DFT results

KGdS2 in R-3m by r2SCAN+rVV10 => K 3p orbital occupancy per atom 6.0, occupied K 3p band centre relative to the VBM -12.66 eV, Gd 5d orbital occupancy per atom 1.8, Gd 4f orbital occupancy per atom 7.1, occupied Gd 4f band centre relative to the VBM -3.74 eV, S 3p orbital occupancy per atom 4.9
Hf3Ru3GeAs2 in P-62m, hexagonal by DFT (r2SCAN) => Hf 5d orbital occupancy per atom 3.1, hafnium 5d band centre (filled states only, Fermi level at zero) -3.34 eV, Ru 4d orbital occupancy per atom 7.4, ruthenium 4d band centre (filled states only, Fermi level at zero) -2.85 eV, Ge 4s orbital occupancy per atom 1.3, germanium 4s band centre (filled states only, Fermi level at zero) -10.29 eV
MgNbIrZn in F-43m, cubic by DFT (r2SCAN) => Nb 4d orbital occupancy per atom 4.9, occupied Nb 4d band centre relative to the VBM -2.21 eV, Ir 5d orbital occupancy per atom 8.1, occupied Ir 5d band centre relative to the VBM -2.92 eV, Zn 3d orbital occupancy per atom 10, occupied Zn 3d band centre relative to the VBM -6.99 eV
Sb3O4F in Cc, monoclinic by DFT (r2SCAN) => Sb 5s orbital occupancy per atom 1.5, occupied Sb 5s band centre relative to the VBM -5.99 eV, Sb 5p orbital occupancy per atom 1.5, occupied Sb 5p band centre relative to the VBM -3.62 eV, O 2p orbital occupancy per atom 5.0, occupied O 2p band centre relative to the VBM -3.25 eV
Sr6CeO8 in Fm-3m, cubic by DFT (r2SCAN) => Ce 5d orbital occupancy per atom 1.6, occupied Ce 5d band centre relative to the VBM -1.79 eV, Ce 4f orbital occupancy per atom 0.9, occupied Ce 4f band centre relative to the VBM -0.53 eV, O 2p orbital occupancy per atom 5.2, occupied O 2p band centre relative to the VBM -0.99 eV
Y7Zn in P4/mmm by DFT (r2SCAN) => Y 4d orbital occupancy per atom 2.1, yttrium 4d band centre (filled states only, Fermi level at zero) -1.02 eV, Zn 3d orbital occupancy per atom 9.9, zinc 3d band centre (filled states only, Fermi level at zero) -7.16 eV
La2Ga2Ge in C2/m by DFT (r2SCAN) => Ga 4p orbital occupancy per atom 2.1, gallium 4p band centre (filled states only, Fermi level at zero) -2.22 eV, Ge 4s orbital occupancy per atom 1.2, germanium 4s band centre (filled states only, Fermi level at zero) -8.84 eV, Ge 4p orbital occupancy per atom 2.8, germanium 4p band centre (filled states only, Fermi level at zero) -2.81 eV
Ti3V2Ga6 in Pmmn, orthorhombic by DFT (r2SCAN) => Ti 3d orbital occupancy per atom 3.0, titanium 3d band centre (filled states only, Fermi level at zero) -1.60 eV, V 3d orbital occupancy per atom 3.9, vanadium 3d band centre (filled states only, Fermi level at zero) -1.45 eV, Ga 4s orbital occupancy per atom 1.1, gallium 4s band centre (filled states only, Fermi level at zero) -6.61 eV
Ac(BH4)3 in Fm-3c by DFT (r2SCAN) => Ac 6d orbital occupancy per atom 1.3, occupied Ac 6d band centre relative to the VBM -1.96 eV, Ac 5f orbital occupancy per atom 0.4, occupied Ac 5f band centre relative to the VBM -1.06 eV, B 2p orbital occupancy per atom 2.7, occupied B 2p band centre relative to the VBM -0.78 eV
Zr2Ni3Ga in P6_3/mmc, hexagonal by DFT (r2SCAN) => Zr 4d orbital occupancy per atom 3.1, zirconium 4d band centre (filled states only, Fermi level at zero) -2.42 eV, Ni 3d orbital occupancy per atom 8.8, nickel 3d band centre (filled states only, Fermi level at zero) -2.27 eV, Ga 4s orbital occupancy per atom 1.2, gallium 4s band centre (filled states only, Fermi level at zero) -7.52 eV
La4PtO7 in C2/m by DFT (r2SCAN) => O 2p orbital occupancy per atom 4.8, occupied O 2p band centre relative to the VBM -2.72 eV
MnGa3 in Pnma, orthorhombic by DFT (r2SCAN) => Mn 3d orbital occupancy per atom 5.8, manganese 3d band centre (filled states only, Fermi level at zero) -2.57 eV, Ga 4s orbital occupancy per atom 1.1, gallium 4s band centre (filled states only, Fermi level at zero) -6.23 eV, Ga 4p orbital occupancy per atom 2.1, gallium 4p band centre (filled states only, Fermi level at zero) -3.98 eV
Ag2CuSnSe3S in Cm, monoclinic by r2SCAN+rVV10 => Sn 5p orbital occupancy per atom 2.0, Se 4p orbital occupancy per atom 4.7, selenium 4p band centre (filled states only, Fermi level at zero) -3.09 eV, S 3p orbital occupancy per atom 4.8, sulfur 3p band centre (filled states only, Fermi level at zero) -3.53 eV
Tl2SnVBr6 in P2_1/c, monoclinic by r2SCAN+U+rVV10 => Tl 6s orbital occupancy per atom 2.0, occupied Tl 6s band centre relative to the VBM -4.26 eV, Tl 6p orbital occupancy per atom 0.8, Sn 5s orbital occupancy per atom 1.9, occupied Sn 5s band centre relative to the VBM -5.51 eV, Sn 5p orbital occupancy per atom 1.4
WMoNiRu in Pmmm, orthorhombic by DFT (r2SCAN) => Ru 4d orbital occupancy per atom 7.3, ruthenium 4d band centre (filled states only, Fermi level at zero) -3.08 eV
C5H7N5O6 in P-1 by r2SCAN+rVV10 => N 2p orbital occupancy per atom 3.3, occupied N 2p band centre relative to the VBM -6.50 eV
Rb3U2PuTe6 in C2/m by r2SCAN+rVV10 => Pu 5f orbital occupancy per atom 5.4, occupied Pu 5f band centre relative to the VBM -0.94 eV, Te 5s orbital occupancy per atom 1.7, occupied Te 5s band centre relative to the VBM -10.87 eV, Te 5p orbital occupancy per atom 4.7, occupied Te 5p band centre relative to the VBM -2.53 eV
RbK2GdF6 in C2/m, monoclinic by DFT (r2SCAN) => Gd 4f orbital occupancy per atom 7.1, occupied Gd 4f band centre relative to the VBM -0.64 eV, F 2p orbital occupancy per atom 5.7, occupied F 2p band centre relative to the VBM -1.44 eV
ordered Cs2Rb0.5K0.5As in P-6m2, hexagonal by r2SCAN+rVV10 => Cs 5p orbital occupancy per atom 6.0, occupied Cs 5p band centre relative to the VBM -10.02 eV, Rb 4p orbital occupancy per atom 6.0, occupied Rb 4p band centre relative to the VBM -12.28 eV, K 3p orbital occupancy per atom 6.0, occupied K 3p band centre relative to the VBM -15.12 eV
KLi2AcSb2 in P-3m1, trigonal by r2SCAN+rVV10 => K 3p orbital occupancy per atom 6.0, occupied K 3p band centre relative to the VBM -14.40 eV, Ac 6d orbital occupancy per atom 2.0, Ac 5f orbital occupancy per atom 0.4, occupied Ac 5f band centre relative to the VBM -1.90 eV, Sb 5s orbital occupancy per atom 1.6
In2AlCrS6 in C2/c, monoclinic by DFT (r2SCAN) => In 5s orbital occupancy per atom 0.9, occupied In 5s band centre relative to the VBM -6.59 eV, In 5p orbital occupancy per atom 1.5, Al 3p orbital occupancy per atom 1.7, Cr 3d orbital occupancy per atom 4.6, occupied Cr 3d band centre relative to the VBM -2.18 eV
Ta3CoAl2N in Fd-3m by DFT (r2SCAN) => N 2p orbital occupancy per atom 4.0, nitrogen 2p band centre (filled states only, Fermi level at zero) -6.65 eV
La2TiRh4Si3 in P-4m2, tetragonal by DFT (r2SCAN) => La 5d orbital occupancy per atom 2.2, lanthanum 5d band centre (filled states only, Fermi level at zero) -2.64 eV, La 4f orbital occupancy per atom 0.2, lanthanum 4f band centre (filled states only, Fermi level at zero) -2.08 eV, Ti 3d orbital occupancy per atom 2.8, titanium 3d band centre (filled states only, Fermi level at zero) -2.16 eV
Ni2Pt in Cmcm, orthorhombic by DFT (r2SCAN) => Ni 3d orbital occupancy per atom 8.8, nickel 3d band centre (filled states only, Fermi level at zero) -2.12 eV, Pt 5d orbital occupancy per atom 9.0, platinum 5d band centre (filled states only, Fermi level at zero) -3.96 eV